When HfZr2TiO8 (I-4) ((110) in-plane biaxial strain of +1%) is calculated with DFT-PBE, the ΔE vs. the undeformed cell is 0.448 meV/atom and the average in-plane stress (tensile positive) is 0.683 GPa.
We ran DFT (LDA) on ScAlGa2O6 (R3) and found that its hole effective mass (harmonic mean over directions) is 2.038 m_e.
We ran DFT-PBE on ScYN2 (I41/amd) and found that its average volume per atom is 13 A^3/atom.
When HfZr2SnSe8 (I-4) is calculated with MACE-MPA-0 (machine-learned potential), the lowest ω_opt(Γ) (< 0 if imaginary) is 32.24 cm⁻¹.
When PdCo2RuGe2 (P-6m2) is calculated with DFT-PBE, the average volume per atom is 13 A^3/atom.
When Ir4GeSi3 (Pm) is calculated with PET-OMat-S (machine-learned potential), the average volume per atom is 15 A^3/atom.
When AgCoOS (R3m) is calculated with MACE-MPA-0 (machine-learned potential) (remark: without LO-TO splitting), the top zone-centre optical mode is 318 cm⁻¹.
We ran DFT-PBE on MgCdCo4O6 (P3m1) (+1.5% biaxial strain in the (0001) plane) and found that its out-of-plane strain ε⊥ for the (0001) orientation is -1.432 %.
We ran DFT-PBEsol on YSc2AlN4 (Cm) ((100) in-plane biaxial strain of +0.75%) (remark: doubtful: the gap is so narrow that the bands may be inverted) and found that its hole effective mass (harmonic mean over directions) is 0.449 m_e.
When Ag2GaAlO4 (C2/m) (at 5 GPa) is calculated with mBJ, the average electron effective mass is 0.38 m_e.
We ran DFT-HSE06 on Ba2LaIrO6 (R-3) ((0001) in-plane biaxial strain of -1.2%) and found that its magnetic moment is 0.2 Bohr magnetons per atom.
We ran DFT-PBEsol on rock-salt SnTe (Fm-3m) and found that its unit cell dimension a is 6.287 Å, its crystal density is 6.585 g/cm3, its average nearest-neighbor distance is 3.143 Å, its shortest bond length from Sn to its first coordination sphere is 3.143 Å and its longest Sn bond length in the first coordination shell is 3.143 Å. Experimentally, it has a = 6.298 Å (cubic) and a density of 6.45 g/cm³ (cubic).
When a two-dimensional crystal of GaSe (fixed GaS cell) is calculated with RPBE, the average electron effective mass is 0.64 m_e.
We ran PET-OMAD-S (machine-learned potential) on zinc-blende GeC (uniaxial strain ε = +2.4% along [111]) and found that its lowest ω_opt(Γ) (< 0 if imaginary) is 625.3 cm⁻¹.
When MnFePd3Ni3 (Pmmm) is calculated with DFT-r2SCAN, the unit cell dimension a is 3.685 Å, the unit-cell parameter b is 3.737 Å, the length of lattice vector c is 7.490 Å, the crystal density is 9.759 g/cm3, the average nearest-neighbor distance is 2.559 Å and the shortest bond length from Mn to its first coordination sphere is 2.624 Å.
We ran PBE+D3(BJ) on ZrTe2 (P-3m1) ((0001) in-plane biaxial strain of -0.75%) and found that its average volume per atom is 28 A^3/atom.
We ran DFT-r2SCAN on Ca4Nb2O9 (P-3m1) and found that its average volume per atom is 14 A^3/atom.
When HfZrC2 (P4/nmm) is calculated with DFT-PBEsol, the average volume per atom is 12 A^3/atom.
We ran MACE-MPA-0 (machine-learned potential) on Sr2RuNbO6 (P4/mmm) and found that its average volume per atom is 13 A^3/atom.
When NaAuF4 (I4/mcm) ((110) in-plane biaxial strain of -1%) is calculated with PET-OMat-S (machine-learned potential), the ΔE vs. the undeformed cell is 0.593 meV/atom and the average in-plane stress (tensile positive) is -0.681 GPa.
We ran PBE+U on AgAuMn2F6 (P-1) and found that its max. atomic spin moment ms is 4.670 μB.
We ran optB88-vdW on ZrHfN2 (P4/mmm) and found that its E_f is -2.2 eV atom⁻¹.
We ran DFT-PBE on Al3InN2As2 (P3m1) (6% unlike-species pairs, P3m1 ordering) and found that its total energy with respect to the P3m1 configuration with 22% unlike-atom pairs is 46.48 meV/atom.
When Hf4ZrC5 (R-3m) ((0001) in-plane biaxial strain of +1%) is calculated with DFT-PBE, the DOS within ~0.2 eV of EF is 0.143 states/eV per atom, the ΔE vs. the undeformed cell is 4.032 meV/atom and the average in-plane stress (tensile positive) is 5.032 GPa.